compound & space group & case & functional & D(E) averaged from about 0.2 eV below to about 0.2 eV above EF [states/eV per atom] \\
\hline
V3Cr3Ga2 & Pmm2 & - & optB88-vdW & 1.041 \\
KYIn2As2 & Pmm2 & at 3 GPa & DFT-PBE & 0.379 \\